First-principles data

compound & system & functional & remark & isotropic component of the ¹⁷⁷Hf hyperfine tensor [MHz] & dipolar ¹⁷⁷Hf hyperfine coupling constant T (A∥ = a$_{iso}$ + 2T) [MHz] \\
\hline
monoclinic HfO$_{2}$ & defect pair of an Y-on-Hf substitution and a F-on-O substitution, charge -1, spin 1/2, on the O site with 3 Hf at a mean 2.08 Å, about C1 symmetry, nucleus: Hf with 6 O at 2.07 to 2.27 Å and 1 F at 2.16 Å, with the most spin & PBEsol on HSE06 geometries & hardly checked against measurements for such a metal; the orbital term is left out, and may be large; the isotropic part lacks core polarization & 6.69 & 6.56 \\